ordered Sn0.4375Ge0.4375Si0.125 (space group P3m1, #156), -1% biaxial strain parallel to (10-10) by SOGGA => volume 27 Å³ per atom
Li3Pt7 (space group C2/m, #12) by PET-OMat-S (machine-learned potential) => volume 15 Å³ per atom